Within PBEsol+DMFT, SrCuO2 (Cmcm) (-1% uniaxial strain along [010]) is found to have a largest screened d-shell local moment in the paramagnetic phase of 0.926 Bohr magnetons and a maximum instantaneous local moment of a d shell of 0.972 Bohr magnetons. Within PBEsol+DMFT, RuCoAl₂ (P4/mmm) (on the lattice of FeCoAl2) is found to have a largest screened d-shell local moment in the paramagnetic phase of 0.092 Bohr magnetons, a maximum instantaneous local moment of a d shell of 1.318 Bohr magnetons and a quasi-particle mass in units of the bare band mass of 1.242. MgFe₆As₄ (P6̄m2) was studied in PBEsol+DMFT, where its largest screened d-shell local moment in the paramagnetic phase equals 0.788 Bohr magnetons, its maximum instantaneous local moment of a d shell equals 1.881 Bohr magnetons and its quasi-particle mass in units of the bare band mass equals 1.856. Within PBEsol+DMFT, Ta₅Mn₄Ni (P4/mmm) (+1% biaxial strain in the (001) plane) is found to have a largest screened d-shell local moment in the paramagnetic phase of 0.190 Bohr magnetons, a maximum instantaneous local moment of a d shell of 1.763 Bohr magnetons and a quasi-particle mass in units of the bare band mass of 1.248. Ni₂CoCuIn₂ (P3m1) (+1.5% biaxial strain in the (0001) plane) was studied in PBEsol+DMFT, where its largest screened d-shell local moment in the paramagnetic phase equals 0.555 Bohr magnetons, its maximum instantaneous local moment of a d shell equals 1.463 Bohr magnetons and its quasi-particle mass in units of the bare band mass equals 1.710. HfVTi₃S₁₀ (P3m1) was studied in PBEsol+DMFT, where its largest screened d-shell local moment in the paramagnetic phase equals 0.813 Bohr magnetons, its maximum instantaneous local moment of a d shell equals 1.909 Bohr magnetons and its quasi-particle mass in units of the bare band mass equals 1.652. cobalt metagermanate (Cmcm) was studied in PBEsol+DMFT (remark: not the ground state), where its largest screened d-shell local moment in the paramagnetic phase equals 2.910 Bohr magnetons and its maximum instantaneous local moment of a d shell equals 2.927 Bohr magnetons. TiAlO3 (R-3) (+1.5% biaxial strain in the (0001) plane, other dimensions held) was studied in PBEsol+DMFT, where its largest screened d-shell local moment in the paramagnetic phase equals 0.676 Bohr magnetons, its maximum instantaneous local moment of a d shell equals 1.355 Bohr magnetons and its quasi-particle mass in units of the bare band mass equals 2.358. VTaFe₄ (F4̄3m) was studied in PBEsol+DMFT, where its largest screened d-shell local moment in the paramagnetic phase equals 0.814 Bohr magnetons, its maximum instantaneous local moment of a d shell equals 2.055 Bohr magnetons and its quasi-particle mass in units of the bare band mass equals 2.029. nickel (R3̄m) was studied in PBEsol+DMFT, where its largest screened d-shell local moment in the paramagnetic phase equals 0.320 Bohr magnetons, its maximum instantaneous local moment of a d shell equals 1.041 Bohr magnetons and its quasi-particle mass in units of the bare band mass equals 2.234. Within PBEsol+DMFT, Pt₅NiAu₄ (P4/mmm) is found to have a largest screened d-shell local moment in the paramagnetic phase of 0.435 Bohr magnetons, a maximum instantaneous local moment of a d shell of 1.056 Bohr magnetons and a quasi-particle mass in units of the bare band mass of 1.280. Within PBEsol+DMFT, V2CrB6 (P6/mmm) is found to have a largest screened d-shell local moment in the paramagnetic phase of 0.734 Bohr magnetons, a maximum instantaneous local moment of a d shell of 2.017 Bohr magnetons and a quasi-particle mass in units of the bare band mass of 1.620. B2 NiMn was studied in PBEsol+DMFT, where its largest screened d-shell local moment in the paramagnetic phase equals 3.536 Bohr magnetons and its maximum instantaneous local moment of a d shell equals 3.686 Bohr magnetons. Within PBEsol+DMFT, SrMnSn (P4/nmm) (at 0.5 GPa) is found to have a largest screened d-shell local moment in the paramagnetic phase of 4.691 Bohr magnetons and a maximum instantaneous local moment of a d shell of 4.728 Bohr magnetons. Within PBEsol+DMFT, Rh₄NiCu (P3m1) (-2.4% uniaxial strain along [0001]) is found to have a largest screened d-shell local moment in the paramagnetic phase of 0.307 Bohr magnetons, a maximum instantaneous local moment of a d shell of 1.310 Bohr magnetons and a quasi-particle mass in units of the bare band mass of 1.422. Sr2Ru2CP2 (C2/m) was studied in PBEsol+DMFT, where its largest screened d-shell local moment in the paramagnetic phase equals 0.044 Bohr magnetons, its maximum instantaneous local moment of a d shell equals 1.480 Bohr magnetons and its quasi-particle mass in units of the bare band mass equals 1.064. Within PBEsol+DMFT, Mn₂PbAl (P4/mmm) (on the lattice of Mn2GaAl) is found to have a largest screened d-shell local moment in the paramagnetic phase of 1.218 Bohr magnetons, a maximum instantaneous local moment of a d shell of 2.204 Bohr magnetons and a quasi-particle mass in units of the bare band mass of 2.586. Within PBEsol+DMFT, PdCrSe₄ (P2/m) is found to have a largest screened d-shell local moment in the paramagnetic phase of 3.036 Bohr magnetons and a maximum instantaneous local moment of a d shell of 3.302 Bohr magnetons. Within PBEsol+DMFT, Fe3Ni (Immm) (at 2 GPa) is found to have a largest screened d-shell local moment in the paramagnetic phase of 1.905 Bohr magnetons and a maximum instantaneous local moment of a d shell of 2.408 Bohr magnetons. TaMo₃S₇Se (P3m1) was studied in PBEsol+DMFT, where its largest screened d-shell local moment in the paramagnetic phase equals 0.038 Bohr magnetons, its maximum instantaneous local moment of a d shell equals 1.741 Bohr magnetons and its quasi-particle mass in units of the bare band mass equals 1.006. Within PBEsol+DMFT, Mn2CoSn (F-43m) is found to have a largest screened d-shell local moment in the paramagnetic phase of 3.564 Bohr magnetons and a maximum instantaneous local moment of a d shell of 3.713 Bohr magnetons. hexagonal molybdenum monophosphide (+3.6% shear strain between [11-20] and [0001]) was studied in PBEsol+DMFT, where its largest screened d-shell local moment in the paramagnetic phase equals 0.099 Bohr magnetons, its maximum instantaneous local moment of a d shell equals 1.715 Bohr magnetons and its quasi-particle mass in units of the bare band mass equals 1.085. Within PBEsol+DMFT, TaNb₂Cr₂N₅ (Imm2) is found to have a largest screened d-shell local moment in the paramagnetic phase of 2.605 Bohr magnetons and a maximum instantaneous local moment of a d shell of 2.952 Bohr magnetons. ZrTiMoCo (P4mm) was studied in PBEsol+DMFT, where its largest screened d-shell local moment in the paramagnetic phase equals 0.284 Bohr magnetons, its maximum instantaneous local moment of a d shell equals 1.757 Bohr magnetons and its quasi-particle mass in units of the bare band mass equals 1.302. VWO5 (C2/c) was studied in PBEsol+DMFT, where its largest screened d-shell local moment in the paramagnetic phase equals 0.293 Bohr magnetons, its maximum instantaneous local moment of a d shell equals 1.526 Bohr magnetons and its quasi-particle mass in units of the bare band mass equals 1.190. Zr₄IrPdP₂ (Pm) was studied in PBEsol+DMFT, where its largest screened d-shell local moment in the paramagnetic phase equals 0.013 Bohr magnetons, its maximum instantaneous local moment of a d shell equals 0.837 Bohr magnetons and its quasi-particle mass in units of the bare band mass equals 1.002. copper(II) metavanadate (P1̄) (-2.4% biaxial strain in the (001) plane, other dimensions held) was studied in PBEsol+DMFT, where its largest screened d-shell local moment in the paramagnetic phase equals 0.803 Bohr magnetons and its maximum instantaneous local moment of a d shell equals 1.453 Bohr magnetons. Within PBEsol+DMFT, RbCrSe2O8 (P-3) is found to have a largest screened d-shell local moment in the paramagnetic phase of 2.919 Bohr magnetons and a maximum instantaneous local moment of a d shell of 3.058 Bohr magnetons. Within PBEsol+DMFT, CrCoPd6 (P4/mmm) (remark: not the ground state) is found to have a largest screened d-shell local moment in the paramagnetic phase of 4.170 Bohr magnetons and a maximum instantaneous local moment of a d shell of 4.284 Bohr magnetons. Within PBEsol+DMFT, HfCrAl₆ (P4/mmm) is found to have a largest screened d-shell local moment in the paramagnetic phase of 1.804 Bohr magnetons and a maximum instantaneous local moment of a d shell of 2.574 Bohr magnetons. Within PBEsol+DMFT, FePtSe4 (P21/c) (on the lattice of FeNiSe4) is found to have a largest screened d-shell local moment in the paramagnetic phase of 0.311 Bohr magnetons, a maximum instantaneous local moment of a d shell of 1.615 Bohr magnetons and a quasi-particle mass in units of the bare band mass of 1.185. Within PBEsol+DMFT, Ti₂S₂SeTe (Pm) is found to have a largest screened d-shell local moment in the paramagnetic phase of 0.126 Bohr magnetons, a maximum instantaneous local moment of a d shell of 1.513 Bohr magnetons and a quasi-particle mass in units of the bare band mass of 1.137.